Calculated properties

transition-state theory on HSE06-D3(BJ)//r²SCAN+rVV10 run on a-SiO2 with a surface OH coverage of 4.1 per nm², MoCl5 adsorbed on a full inhibitor layer of ethanol (bound by EtOH + OH* → C2H5O* + H2O; 3.4 per nm²), surface cell area 1.45 nm², p = 10 Pa (remark: not checked against measurements; one patch of a glass that a learned potential made; the slab has a lower form; with estimated vibrations) finished: log10(equilibrium coverage) of the molecularly adsorbed species at 400 °C, as a fraction of sites and with reactions neglected = -7.5